Calculated properties

cubic Cu4InMg [#216], cell and coordinates from the r²SCAN meta-GGA
functional: r2SCAN + Boltzmann transport with a constant mean free path
remark: this method missed its lab check; the mean Hall coefficient's sign depends on the scattering that is assumed
ordinary Hall effect (OHE) coefficient at 295 K (weak field, negative for electrons): 0.745 ×10⁻¹⁰ m³/C

monoclinic Bi2Rh3S2 [#12], DFT structure at the r2SCAN level, a axis longest and c shortest
functional: r2SCAN + Boltzmann transport with a constant relaxation time
remark: this method missed its lab check on Hall coefficients for a constant mean free path; a component's sign depends on the scattering that is assumed; so anisotropic that a polycrystal's value can lie far from the mean
directional mean of the ordinary Hall coefficient for ωcτ ≪ 1 at 295 K (RH < 0 for electrons): -1.29 ×10⁻¹⁰ m³/C